DFT (PBEsol) run on trigonal ordered In₀.₅Al₀.₅N (P3m1), biaxially strained by +0.5% in the (0001) plane finished: V/N = 13.1 Å³ per atom
SevenNet-0 (machine-learned potential) run on rhombohedral Li₂IrReO₆ (R3) finished: minimum optical phonon frequency ω_min at the Γ point (imaginary modes negative) = 156.1 cm⁻¹
DFT (PBE) run on rhombohedral ZrMoN₂ (R3̄m) (remark: without LO-TO splitting) finished: highest optical phonon frequency at Γ = 527 cm⁻¹
DFT (PBE) run on trigonal Ga₆PAs₅ (P3m1) finished: reciprocal of the direction-averaged inverse hole effective mass = 0.072 m0
optB86b-vdW run on rhombohedral Al₂CS (R3m), uniaxially strained by +2% along [112̄0] finished: E(ε) − E(0) = 3.501 meV/atom, axial stress under uniaxial loading (tensile positive) = 3.606 GPa
PBE+D3(BJ) run on trigonal ordered Sn₀.₂Si₀.₈C (P3m1), uniaxially strained by +3% along [112̄0] finished: CBM effective mass = 0.43 m0
GFN1-xTB (tight binding) run on Ti2C (Fd-3m) finished: G_Hill = 80.14 GPa, aggregate Young's modulus Y (VRH) = 213.0 GPa, elastic stiffness constant C11 = 305.1 GPa, elastic stiffness constant C12 = 159.2 GPa, elastic stiffness constant C44 = 85.33 GPa
Stillinger-Weber (force field) run on CdZn3S4 (P3m1), +1.6% uniaxial strain along [0001] finished: V/N = 21.1 Å³ per atom
HSE06@PBE run on WS2, sheet, +3.2% uniaxial strain in its plane, at right angles to a shortest lattice vector, other dimensions held finished: calculated minimum vertical band gap = 2.096 eV
DFT (PBEsol) run on monoclinic PtPdNi₂Ge₄ (Pm), biaxially strained by +2.25% in the (001) plane finished: density of states within about 0.2 eV of the Fermi energy = 0.284 states/eV per atom, E(ε) − E(0) = 8.741 meV/atom, mean in-plane stress σ∥ (positive = tensile) = 4.231 GPa
DFT (PBEsol) run on monoclinic ordered Sc₀.₂₅Ga₀.₂₅Al₀.₅N (Pm) finished: ΔHf = -1.28 eV atom⁻¹
WC run on SiC (P-6m2) finished: density of states within about 0.2 eV of the Fermi energy = 0.292 states/eV per atom, average Fermi velocity = 10.66 10⁵ m/s